Simulation summary

| formula | case | functional | remark | result |
|---|---|---|---|---|
| O-covered Ir(111) (0.25 ML, fcc sites, 2×2) | N atom (bonded to H and 2 Si; donating an H bond to O) of intact adsorbed SiMe3(NHSiMe3), surface coverage 0.98 nm⁻² | RPBE ΔSCF on r²SCAN+rVV10 geometries | its lab check passed, but had no case like this | EB(N 1s) (EF = 0, calibrated to one experimental line) 396.90 eV |
| low-density amorphous structure of InGaZnO4 at 5.53 grams per cubic centimetre | In atom (neighbours O at 2.10, 2.13, 2.13, 2.14 and 2.18 Å; nearest metal Zn at 2.96 Å; 5.89 Å from the defect) at an O vacancy holding one H (charge 0; as H on metal; the missing O was bonded to 2 In and 1 Ga; nearest metals Ga at 1.7 Å, In at 2.6 Å, Ga at 2.9 Å, Zn at 3.2 Å and Ga at 3.5 Å) | r2SCAN | not checked against measurements; a learned potential made the glass; it may ionize in a larger cell; this method's Ga and In couplings were 30 to 70% too small in two measured radicals; the isotropic part lacks core polarization; this form is never the stable one in HSE06 | isotropic hyperfine constant A_iso of ¹¹⁵In 258 MHz; ¹¹⁵In HFCC (smallest-magnitude principal component) 257 MHz; ¹¹⁵In HFCC (intermediate-magnitude principal component) 257 MHz; principal hyperfine parameter Aii of ¹¹⁵In (largest in magnitude) 259 MHz |
| Si40O70 model of amorphous SiOₓ with x = 1.75 | reaction Si-O + H2O → Si-OH + H-O of one molecule with one Si-O bond, single typical site: bond length 1.63 Å, Si under attack with 4 O neighbors, departing O with 2 Si neighbors and a bond angle of 139° | PBE0-D3(BJ) on r²SCAN+rVV10 geometries | the same calculation in r2SCAN+rVV10 missed its lab check on reaction energies; the glass is a bond-switching model; other bonds change too | overall reaction energy from the free gas molecule and guest-free glass to the product (negative if downhill) 0.73 eV |
| Zr_Rh in Rh(111) (site depth 2.2 Å) | - | rev-vdW-DF2 | this method missed its lab check on pure metals | energy to replace one rhodium atom with zirconium using the elemental solids as reservoirs -2.69 eV; segregation energy E_seg with respect to the same type of site at a depth of 4.3 Å (negative if this site is favoured) -0.57 eV |
| benzotriazole adsorbed on fluorinated monoclinic HfO2(-111), with 18.3 F per nm² | coverage 0.76 × 10¹⁴ cm⁻², molecular state | r²SCAN+rVV10 | the surface is metastable, as it has a lower form; a bond of the surface opens | surface preparation energy (distortion to the adsorption geometry) 1.57 eV; adsorbate preparation energy 0.09 eV; interaction energy between the distorted adsorbate and distorted surface -3.38 eV; nonlocal correlation contribution to the adsorption energy (dispersion) -0.55 eV |
| benzotriazole adsorbed on β-Si3N4(0001) with 6.0 NH2 and 6.0 NH per nm² | coverage 0.67 × 10¹⁴ cm⁻², molecular state | RPBE-D3//r²SCAN+rVV10 | not checked against measurements | ΔE_ads (negative means binding) -0.80 eV |
| F atom transfer from adsorbed PF2 to the Si-terminated Mo3Si(110) surface, leaving PF* | - | rev-vdW-DF2 | not checked against measurements | reaction energy E_rxn, non-interacting separate adsorbates -0.63 eV |
| amorphous In-Ga-Zn oxide (In:Ga:Zn = 1:4:1) | O atom (neighbours Ga at 1.86 Å (which has 4 O), Ga at 1.92 Å (5 O), In at 2.09 Å (5 O)), defect-free, quenched sample 2 | LAK ΔSCF on r²SCAN geometries | not checked against measurements; a learned potential made the glass | O 1s core-level binding energy shift relative to the O average in the defect-free film 0.30 eV |